Computed values

rhombohedral Ba2N in R-3m, no. 166 by r²SCAN+rVV10 -> elastic stiffness C11 47.7 GPa, elastic stiffness C12 19.0 GPa, elastic stiffness C13 5.3 GPa, elastic stiffness C33 38.9 GPa, elastic stiffness C44 0.1 GPa, elastic stiffness C14 -0.6 GPa
orthorhombic Ga4MgSc in Immm, no. 71 by r2SCAN -> elastic stiffness C44 50.0 GPa, elastic stiffness C55 40.0 GPa, elastic stiffness C66 60.2 GPa